{"compound": "the gas-phase reaction MoPhF5 → MoF5 + Ph", "method": "PBE0-D3(BJ)", "Mo-C distance to the leaving ligand in the reactant [Å]": 2.106, "total Wiberg-Mayer bond order to the leaving ligand": 0.87, "relaxed force constant of the bond that breaks [N/m]": 179, "Bader charge on the leaving ligand in the reactant [e]": -0.07, "electronic dissociation energy to unrelaxed fragments [kJ/mol]": 252}
{"compound": "Al3Ir", "space_group": "P63/mmc, #194", "method": "GGA-PBEsol", "remark": "the lattice has imaginary phonons at 295 K in one or more functionals", "lattice constant a [Å]": 4.2681, "lattice constant c [Å]": 7.7338, "experimental value": "c = 7.756 Å (Na3As type)"}